First-principles data

Formula & Space group & Case & Method & Remark & Result \\
\hline
orthorhombic CoAu$_{2}$CuSn$_{2}$ & Immm & -1.5% uniaxial strain along [100] & hybrid DFT (HSE06) & not the ground state & N(E) within ~0.2 eV of E$_{F}$ 0.305 states/eV per atom; spin polarization ratio near the Fermi energy -14.95 %; max. atomic spin moment m$_{s}$ 2.038 Bohr magnetons \\
tetragonal Pd$_{3}$Au & I4/mmm & -2.25% biaxial strain in the (100) plane, other dimensions held & LDA (VWN) & - & N(E) within ~0.2 eV of E$_{F}$ 1.552 states/eV per atom; mean Fermi velocity ⟨v$_{F}$⟩ 2.507 10⁵ m/s \\
monoclinic Sn$_{2}$Cd$_{3}$S$_{2}$Te$_{3}$ & C2/m & on the lattice of Sn2Ge3S2Te3 & DFT (PBEsol) & - & N(E) within ~0.2 eV of E$_{F}$ 0.139 states/eV per atom \\
rhombohedral Ti$_{3}$C & R-3c & - & optB88-vdW & - & N(E) within ~0.2 eV of E$_{F}$ 0.892 states/eV per atom \\
tetragonal RhNiP & P4/nmm & - & hybrid DFT (HSE06) & - & N(E) within ~0.2 eV of E$_{F}$ 0.088 states/eV per atom \\
trigonal BaSi2 & P-3m1 & -2.4% uniaxial strain along [0001] & WC & - & N(E) within ~0.2 eV of E$_{F}$ 0.406 states/eV per atom; mean Fermi velocity ⟨v$_{F}$⟩ 5.751 10⁵ m/s; strain energy 2.581 meV atom⁻¹; tension-positive uniaxial stress -1.471 GPa \\
tetragonal MgRh$_{2}$NiC & P4/mmm & - & MS1 & - & N(E) within ~0.2 eV of E$_{F}$ 0.313 states/eV per atom \\
BaHfP2 & R-3m & - & DFT (r2SCAN) & - & N(E) within ~0.2 eV of E$_{F}$ 0.129 states/eV per atom \\